{"compound": "nitrogen substituting for oxygen in amorphous indium gallium zinc oxide (In:Ga:Zn = 3:2:1)", "system": "at an O site originally bonded to Ga at 1.89 Å, Zn at 1.94 Å, In at 2.18 Å, In at 2.49 Å, Fermi level at the conduction band minimum, against ½N2 and ½O2", "method": "DD-PBE0", "remark": "a learned potential made the glass; not checked against measurements, and a related check on crystals missed; a single hole may be bound too weakly; one site in one model", "E_form, charge state 0 [eV]": 4.79}
{"compound": "formation of the NiCl(NH₃)⁺/Cl⁻ ion pair in electron collisions with free NiCl₂(NH₃) molecules", "method": "PBE0-D3(BJ)//ωB97X-D3(BJ)", "remark": "not checked against measurements", "reaction threshold energy from thermochemistry at 0 K [eV]": 7.56}
{"compound": "wurtzite GaN", "system": "Ti_{Ga}, charge 0, spin 1/2, about Cs symmetry, nucleus: Ti with 4 N at 1.99 to 2.04 Å, part of the defect and with the most spin", "method": "PBEsol on HSE06 geometries", "remark": "transition-metal guests' couplings missed their lab check; the orbital term is left out, and may be large", "anisotropic HFCC b(⁴⁷Ti) in A∥ = A_iso + 2b [MHz]": 10.7}
{"compound": "amorphous InGaZnO₄ quenched at 3 K/ps", "system": "O atom (bonded to 1 In and 3 Zn; 3.22 Å from the defect) at interstitial H (charge -1; as H on metal; nearest metals Zn at 1.8 Å, In at 2.0 Å, Zn at 2.1 Å, Ga at 3.1 Å and Ga at 3.4 Å)", "method": "LAK on r2SCAN geometries", "remark": "such values missed their lab check; a learned potential made the glass; usually not the lowest form at this charge; includes a lasting rearrangement of the glass", "¹⁷O QCC (C_Q) [MHz]": -0.94}
{"compound": "N₂O/wz-ZnO(101̄0), hydroxylated (terminal OH: 3.0 nm⁻², bridging OH: 3.0 nm⁻², H₂O: 3.0 nm⁻²)", "system": "coverage 0.75 per nm², intact", "method": "r2SCAN+rVV10", "slab deformation energy [eV]": 0.01, "deformation energy of the adsorbate [eV]": 0.00, "interaction energy between the distorted adsorbate and distorted surface [eV]": -0.38, "nonlocal correlation contribution to the adsorption energy (dispersion) [eV]": -0.17, "change in zero-point vibrational energy on adsorption [eV]": 0.02, "maximum harmonic frequency of the adsorbate [cm^-1]": 2345}
{"compound": "gas-phase reaction WOF4 → WOF3 + F", "method": "r2SCAN+rVV10//PBE0-D3(BJ)", "ΔrH(298 K) [kJ/mol]": 556.4}
{"compound": "Cl-terminated Si₀.₅Ge₀.₅(100)-(2×1) surface with one Cl per dimer atom", "system": "etch step (*Ge)GeCl3 + Cl(g) → *Ge• + GeCl4(g) (Cl• breaking the last Ge-Ge back bond; once the site has reacted with 2 Cl2), at a site where one Ge atom starts bonded to Cl at 2.17, Cl at 2.17, Cl at 2.18, Ge at 2.57 Å, 1.22 nm² cell", "method": "transition-state theory on HSE06-D3(BJ)//r2SCAN+rVV10 with a ωB97M-V cluster correction", "remark": "r2SCAN+rVV10 missed its lab check on barriers; a lower path may exist; includes the strain of a crowded layer; one random arrangement of the alloy; semilocal DFT tends to lower or remove radicals' barriers; without the halogen atom's spin-orbit coupling", "log10 of the reaction rate per free site (s⁻¹) from the gas at 1 Torr and 25 °C": -2.1, "log10 of the reaction rate per free site (s⁻¹) from the gas at 1 Torr and 250 °C": 0.6, "log10 of the reaction rate per free site (s⁻¹) from the gas at 1 Torr and 600 °C": 2.1}
{"compound": "Ru(0001) with 1.0 Cl/nm² on the terrace", "system": "etch step *RuCl3 + *Cl → RuCl4(g) (the Ru is an adatom, and takes Cl from the terrace), 1.01 nm² cell", "method": "r2SCAN+rVV10", "remark": "not checked against measurements; a structure isn't fully relaxed; the initial surface has a lower form; the open-shell product is less sure", "reaction energy including product desorption [eV]": 6.44}
{"compound": "F/Ge(100), coverage 7.8 F nm⁻², adsorbed on the clean p(2×2) buckled-dimer reconstruction", "system": "reaction 1/2 F2(g) → F(surface), 1.28 nm² cell", "method": "rev-vdW-DF2//r2SCAN+rVV10", "remark": "r2SCAN+rVV10 missed its lab check on metals; a rebuilt layer, which a real surface needn't reach", "avg. reaction energy, zero to current coverage [eV]": -3.42, "mean ΔE_rxn from 6.2 nm⁻² up to this coverage [eV]": -3.33}
{"compound": "β-Si3N4(0001) with 6.0 NH2 and 6.0 NH per nm²", "system": "band of the rock of NH2 bonded to Si (5 modes per cell) at the reacting site before the step N-H* + Hf(NEtMe)4 → N-Hf(NEtMe)3* + HNEtMe, 1.5 nm² cell", "method": "PBEsol", "remark": "such values missed their lab check in r2SCAN+rVV10", "mean harmonic wavenumber weighted by IR intensity [cm^-1]": 866}
{"compound": "the gas-phase oxidative addition PtCl2(CO) + SiH4 → PtH(SiH3)Cl2(CO)", "method": "PW6B95-D3(BJ)//ωB97X-D3(BJ)", "remark": "the same calculation in ωB97M-V missed its lab check on transition metals' reaction enthalpies; a species has a lower, rearranged form; the bond is only partly broken in the product", "ΔrH(298 K) [kJ/mol]": -118.5}
{"compound": "amorphous InGaZnO_x (In/Ga/Zn molar ratio 2/2/1)", "system": "In atom (bonded to 5 O at 2.04 to 2.42 Å), defect-free, quenched sample 5", "method": "HSE06 on r2SCAN geometries", "remark": "such values missed their lab check, which had only other elements; a learned potential made the glass", "¹¹⁵In NQCC (C_Q) [MHz]": -361}
{"compound": "AlHI(a) → AlH(a) + I(a) on the Al-terminated (001) face of θ-CuAl₂", "method": "harmonic transition-state theory on r2SCAN+rVV10//rev-vdW-DF2", "remark": "the same calculation in rev-vdW-DF2 missed its lab check on barriers", "decadic logarithm of the forward rate coefficient in s⁻¹ at 200 °C": 9.4, "decadic logarithm of the forward rate coefficient in s⁻¹ at 300 °C": 9.9, "decadic logarithm of the forward rate coefficient in s⁻¹ at 400 °C": 10.3, "log10 of the reverse rate coefficient in s⁻¹ per surface site at 300 °C, for unit coverages of the reacting species": 8.8}
{"compound": "CO on CH₃C-precovered Ir(111) (4.8 CH₃C/nm²)", "system": "1.03 nm² cell", "method": "rev-vdW-DF2", "remark": "this method missed its lab check on clean surfaces", "adsorption energy E_ads (negative = bound) [eV]": -2.02, "coverage-induced change in adsorption energy from the clean surface (positive if weaker) [eV]": 0.16}
{"compound": "clean a-HfO₂ surface", "system": "reaction aniline → NHPh* + H* (by N-H scission), 1.19 nm² cell", "method": "HSE06-D3(BJ)//r2SCAN+rVV10", "remark": "not checked against measurements; one patch of a glass that a learned potential made", "energy of the adsorbed products relative to the separated reactants, with surface annealing [eV]": -2.17}
{"compound": "H/Si(001)-(2×1), H-covered everywhere but the reaction site", "system": "reaction SiH2Cl* + H* → SiH2* + HCl(g) (elimination from an adsorbed fragment; the group's Cl leaves with the other site's H, and its Si atom bonds to that site) at the two atoms of one dimer (Si-SiH2Cl and Si-H), 2.36 nm² cell", "method": "r2SCAN+rVV10", "d(Cl–H) at the TS (bond formed) [angstrom]": 1.78, "TS distance between the two Si atoms that become bonded [angstrom]": 2.45, "transition-state interatomic distance of the Si–Cl bond broken in the reaction [angstrom]": 2.71, "transition-state interatomic distance of the Si–H bond broken in the reaction [angstrom]": 1.77, "lower bound on the magnitude of the imaginary frequency at the transition state [cm^-1]": 473}